DFT results

Within r²SCAN, Cr2N (space group P-31m) is found to have a maximum magnetic moment on an individual atom of 2.15 μ_B, a saturation magnetisation μ_0M_s of 0.00 T, a magnitude of the spin polarisation of the Fermi-level density of states of 0.0 % and an E(lowest non-FM order) − E(FM) of -169 meV per magnetic atom.
Within HSE, Li2GaAlO4 (space group P2/m) is found to have an enthalpy of formation of -2.43 eV atom⁻¹.
Within r²SCAN, AlTh4P3 (space group Pm-3m) is found to have an enthalpy of formation of -1.29 eV atom⁻¹.
Within r²SCAN, Ir2Cs3Br9 (space group P63/mmc) (element: Cs) is found to have a r2SCAN ω_min over optical modes at Γ and cell-doubling modes of 8 1/cm.
PdSe6Br2 (space group P-1) was studied in HSE, where its calculated band-gap energy equals 1.49 eV.
Within r²SCAN, NaOCN (space group Pnma) is found to have a theoretical density of 1.97 g/cm^3 and an E_coh of 5.13 eV atom⁻¹.
Within HSE, KSi2N3 (space group C2/c) is found to have a calculated smallest valence-to-conduction band separation at the same k-point of 5.26 eV, a theoretical density of 3.13 g/cm^3 and a formation energy ΔE_cp relative to the most competing phases of 14 meV atom⁻¹.
elpasolite Cs2NaBiF6 (space group Fm-3m) was studied in r²SCAN, where its high-frequency dielectric constant ε_∞ equals 2.40, its lowest zone-center optical phonon frequency equals 64 1/cm and its max. Gamma-point phonon frequency (incl. LO/TO splitting) equals 452 1/cm.